Simulation summary

crystal, space group, system, theory, remark, electron band mass [m₀]
Li2AgTaSe2S2, Fmm2, -, r2SCAN+SOC, -, 0.55
AuAlSTe, I212121, -, r²SCAN, -, 0.13
PbTaNO2, "P4mm, no. 99", -, WC, doubtful, 0.50
C2H12B2N2, P21/c, -, r2SCAN+rVV10, doubtful, 1.26
AgCuAl2S4, "I-42m, no. 121", P = 20 GPa, HSE06, -, 0.44
Cd2ZnWO6, "P2_1/c, no. 14", +1.5% shear deformation between [001] and [010], PBEsol, doubtful, 0.69
ordered Cd0.5Zn0.5Te, "Pna2_1, no. 33", uniaxially strained by -2.4% along [001], BLYP+D3(BJ), -, 0.07
C4H10Se, "P1, no. 1", -, rVV10, -, 0.93